InF3 [R-3c], (01-12) surface, ending in half a plane of F over F and In, from the bulk band edges / HSE / electron affinity: 6.0 eV
ZnBeO2 [I-42d], (110) surface, ending in O over ZnBe, from the bulk band edges / HSE / electron affinity: 2.8 eV
stillwellite-type BaBPO5(21-30) surface, O (out of BO2) termination above BaPO2 (out of Ba2BP2O2), O, half a layer of O, BaP, BO (out of BO2), O, 2 O (out of 3 O), O, BO2, BaBPO2 (out of Ba2BP2O2), O, half a layer of O and BaP, from the bulk band edges / HSE / electron affinity: 0.5 eV
Ba2Zn2O2TeSe(10-10) surface [P3m1, #156], half a layer of Zn2O2 termination above BaTe, from the bulk band edges / HSE / electron affinity: 2.6 eV
farringtonite Mg3(PO4)2(001) surface [P2_1/c, #14], half a layer of Mg termination above O, from the bulk band edges / HSE / electron affinity: 0.7 eV
BaSi2O5 [C2/c], (001) surface, ending in half a plane of Ba over O, from the bulk band edges / r²SCAN / electron affinity: -0.3 eV
PbSb2O6-type SrSb2O6 [P-31m], (10-11) surface, ending in O over O and Sb, from the bulk band edges / HSE / electron affinity: 3.9 eV
Sr4NiO6(10-11) surface [R-3c, #167], half a layer of Ni termination above O, from the bulk band edges / HSE / electron affinity: 2.8 eV
CuTiF6(100) surface [P-1, #2], half a layer of Cu termination above F, from the bulk band edges / HSE / electron affinity: 5.6 eV
ordered Cd0.5Zn0.5Se(001) surface [P-4m2, #115], half a layer of Zn termination above Se, from the bulk band edges / HSE / electron affinity: 4.1 eV
MgHg2Cd2Se5(001) surface [I-4m2, #119], half a layer of Hg termination above Se and Hg, from the bulk band edges / HSE / electron affinity: 4.8 eV
Ca4MgS5(010) surface [Immm, #71], Ca4MgS5 termination above Ca4MgS5, from the bulk band edges / HSE / electron affinity: 1.9 eV